First-principles data

Task: estimate the r2SCAN ΔSCF on r2SCAN+rVV10 geometries result for an I atom (bonded to Hf, and to Al of the surface) of intact adsorbed HfI4 on amorphous Al2O3 with 7.2 OH per nm² (coverage 0.90 per nm²) (remark: its lab check passed, but had no case like this; one small patch, and a learned potential made the glass; the surface is metastable, as it has a lower form; a bond of the surface opens).
Answer: I 3d5/2 BE (vs. E_vac of the adsorbate-free surface, one-point calibration to experiment) 623.96 eV

Q: What does PBEsol ΔSCF on r2SCAN+rVV10 geometries give for an I atom (bonded to Si) of intact adsorbed SiH2I2 on Ru(0001), with a quarter layer of O in hcp hollows (2×2) (coverage 0.99 per nm²) (remark: its lab check passed, but had no case like this; at best metastable, as a reacted form is lower; a charge-transfer final state, so the main line may lie higher)?
A: The I 3d5/2 core-electron binding energy (CEBE) from E_F on a scale anchored to one measured line is 618.70 eV.